Simulation summary

| formula | space group | theory | result |
|---|---|---|---|
| CuAuBr4 | P-1, triclinic | DFT-HSE06 | computed least direct gap 1.31 eV |
| Ni6BP2 | P-62m, hexagonal | DFT-r2SCAN | formation energy -0.47 eV/atom |
| NbAu2 | P6/mmm, hexagonal | DFT-r2SCAN | bulk modulus 197 GPa |
| Zr3GeO8 | I-42m, tetragonal | DFT-PBE | density 5.84 g/cm³; cohesive energy 6.91 eV/atom |
| AuTeBr7 | P1 | rev-vdW-DF2 | density 4.96 g/cm³; energy above competing phases 10 meV/atom |
| CsRaI3 | Cmcm, orthorhombic | DFT-HSE06 | computed band gap 4.76 eV |
| Ti3SnC | Pm-3m, cubic | DFT-r2SCAN | shear modulus 33 GPa; Young's modulus 93 GPa |
| NiPt2Zn | P4/mmm, tetragonal | DFT-r2SCAN | density 15.66 g/cm³; energy above competing phases 18 meV/atom; cohesive energy 4.74 eV/atom; states at Fermi level 0.54 per eV per atom |